DFT results

[r²SCAN] α-cristobalite SiO2(101) with 4.9 Si-H per nm², one impact of a neutral 25 eV Ar atom, incident along the normal, aimed at a point 0.1 Å from the highest Si atom, on a line that passes 0.68 Å from H 1.3 Å above the top and 0.10 Å from Si at the top, slab at 0 K, at the moment of the greatest force on the projectile (remark: not checked against measurements; one trajectory, not a mean): potential energy (relative to the slab at rest and the projectile far away) = 13.55 eV